Calculated properties

With r²SCAN, we obtain for a (132)-oriented surface of Rh₆AgGa₅ (Cmmm, No. 65) a surface energy of 1.61 J/m^2.